First-principles data

Formula  Case  Theory  Result
polar Pca2₁ phase of ZrO₂ with 12.5 cat.% Gd and compensating vacancies on 3.12% of O sites  in-plane lattice fixed to the polar phase's (001) plane at +2% biaxial strain, most stable orientation of this phase, one Zr₂₈Gd₄O₆₂ special quasirandom structure  r²SCAN+rVV10  mean Bader charge on Gd atoms 2.22 e; mean Bader charge on Zr atoms 2.68 e; mean Bader charge on O atoms -1.35 e
polar Pca2₁ phase of HfO₂ with 6.25 cat.% Gd and compensating vacancies on 1.56% of O sites  in-plane lattice fixed to the polar phase's (111) plane at +1% biaxial strain, most stable orientation of this phase, one Hf₃₀Gd₂O₆₃ special quasirandom structure  r²SCAN+rVV10  mean Bader charge on Gd atoms 2.20 e; mean Bader charge on Hf atoms 2.73 e; mean Bader charge on O atoms -1.37 e